* Si5C3Ge2 in R3m: PET-OMAD-S (machine-learned potential) heat of formation 0.23 eV per atom
* Cs2ScTa2O8 in #123: SevenNet-0 (machine-learned potential) heat of formation -2.40 eV per atom
* Na2PtI6 in #225: r2SCAN heat of formation -0.82 eV per atom
* LiSrEuPb3 in #69: PBE+U heat of formation -0.39 eV per atom
* CdHgS2 in R3m: SevenNet-l3i5 (machine-learned potential) heat of formation -0.39 eV per atom
* BiSbSe3 in #62: PBEsol heat of formation -0.31 eV per atom
* La3NbO7 in #63: PBE heat of formation -3.34 eV per atom
* MgSc2PbO6 in #44: LAK (remark: doubtful: it includes the strain energy of another functional's geometry) heat of formation -2.74 eV per atom
* Sn5Bi in #166: PET-OMat-S (machine-learned potential) heat of formation 0.08 eV per atom
* Al2PAs in #156: r2SCAN heat of formation -0.68 eV per atom
* GeBiSbS4 in #160: PET-MAD-S 1.6 (machine-learned potential) (remark: doubtful: it includes the strain energy of another functional's geometry) heat of formation -0.29 eV per atom
* w-BAs: PET-OMAD-S (machine-learned potential) heat of formation -0.01 eV per atom